DFT results

Calculations on TiReSSe3 (P3m1) with rVV10 yield an elastic constant C13 of 12.32 GPa, an elastic constant C33 of 70.62 GPa, an elastic constant C44 of 10.61 GPa, a largest spin moment on one atom of 0.260 μB and a Poisson's ratio (Hill average) of 0.333.